DFT results

crystal	space group	system	functional	remark	surface energy per unit area [J/m^2]	observed
In₂Se(101̄1) slab	P3̄m1	8.9-Å-thick slab	PBEsol	-	0.39	-
Co₂PdNi₄(112̄0) slab	R3̄m	5.0-Å-thick slab	EAM (force field)	-	1.96	-
NpSb(001) slab	Fm3̄m	12.2-Å-thick slab	PBEsol	-	0.78	-
Li₄BaBi₂(112̄0) slab	R3̄m	12.1-Å-thick slab	PET-OMat-S+D3(BJ) (machine-learned potential)	-	0.76	-
TaMo₂CN₂(112̄0) slab	P6̄m2	4.3-Å-thick slab	r2SCAN+SOC	doubtful: it includes the strain energy of another functional's geometry	3.18	-
Cu₂SiSe₄(101) slab	I4̄2m	14.2-Å-thick slab	vdW-DF3-opt1	doubtful: it includes the strain energy of another functional's geometry	0.44	-
Ti4IrRh	P4/mmm	(101) surface, 8.7 Å film	LDA	doubtful: it includes the strain energy of another functional's geometry	2.70	-
La₂AsSe(001) slab	I4₁/amd	12.1-Å-thick slab	r2SCAN	-	0.63	-
Tl₃In₂I₅(110) slab	C2/m	9.2-Å-thick slab	PBEsol	-	0.17	-
Hf₂Ni₂Ga(100) slab	P4/mbm	10.3-Å-thick slab	HSE06	doubtful: it includes the strain energy of another functional's geometry	2.26	-
Mn₂Ga₂Si(101̄0) slab	P3̄m1	10.4-Å-thick slab	PBEsol	-	1.95	-
α-Cr(311) slab	-	6.4-Å-thick slab	LDA	doubtful: it includes the strain energy of another functional's geometry	4.29	Cr (bcc, Im-3m): mean surface energy 2.32 J/m² (best value, extrapolated to 0 K)
Sc₃C(112̄0) slab	R3̄m	4.9-Å-thick slab	HISS	doubtful: it includes the strain energy of another functional's geometry	1.65	-
Ni₃Si₄(010) slab	C2/m	7.2-Å-thick slab	PBEsol	-	1.94	-
Ti₃Ag(100) slab	P4/nmm	8.6-Å-thick slab	PBEsol	-	1.95	-
Ni(110) slab	-	12.2-Å-thick slab	PBEsol	-	2.69	Ni (Fm-3m): mean surface energy 1.73 J/m²
C40 NbSi2	P6222	(0001) surface, 13.1 Å film	LDA	doubtful: it includes the strain energy of another functional's geometry	2.61	-
Mg4La2PtAg	Amm2	(010) surface, 6.6 Å film	r2SCAN+SOC	doubtful: it includes the strain energy of another functional's geometry	0.97	-
Cs₂PaF₇(001) slab	C2/c	13.9-Å-thick slab	r2SCAN+SOC	doubtful: it includes the strain energy of another functional's geometry	0.20	-
Mg₃SSe₂(100) slab	Immm	3.8-Å-thick slab	PET-OMat-S (machine-learned potential)	-	0.49	-
Nb₄Ir₅Zn(110) slab	P4/mmm	8.1-Å-thick slab	r2SCAN	-	2.72	-
NiSnO3	R-3	(0001) surface, 9.2 Å film	PBEsol	-	1.57	-
Ti2Ga3	P4/m	(100) surface, 21.7 Å film	HSE06	doubtful: it includes the strain energy of another functional's geometry	1.73	-
Ti₂W₂C₃(001) slab	C2/m	10.3-Å-thick slab	MACE-MPA-0 (machine-learned potential)	-	2.78	-